Computed values

According to r2SCAN+rVV10, a bilayer of H-WSTe (S-W-Te from the bottom) on MoSe2 midway between AbA BcB and AbA CaC stacking (sites lettered from the bottom, anions in capitals, strained to a common lattice) (remark: not checked against measurements) has an energy relative to AbA BcB stacking of 18.71 meV per unit cell, an interlayer spacing between the facing atomic planes of 3.249 Å and an electrostatic potential step (vacuum above minus below) of 1432.6 mV.
At the optB86b-vdW level, a parallel bilayer of trigonal prismatic MoS₂ with metal over metal and anion over anion (biaxial strain ε = -4%, site order: bottom to top, uppercase = anion) (remark: not checked against measurements; sensitive to the choice of valence shells) shows an energy relative to AbA BcB stacking of 58.40 meV per unit cell and an interlayer spacing between the facing atomic planes of 3.643 Å.